{"compound": "vacuum-separated HfO₂ (001) slab containing 6 cation planes and constructed from the non-centrosymmetric orthorhombic structure (space group Pca2_1)", "system": "polar axis: c, cell: 1x2 (52 Å²), positive face: F⁻ added, negative face: F replaces O, 1 of each per cell", "method": "HSE06 on r2SCAN+rVV10 geometries", "remark": "not checked against measurements; includes the effect of the field from its faces' net charge", "surface excess energy per unit area, averaged over the top and bottom surfaces and referenced to the crystal and free HF and H₂O at 0 K [J m-2]": 1.429, "energy above the monoclinic bulk (space group P21/c), with HF and H₂O referenced to the free molecules at 0 K [meV per cation]": 461.9}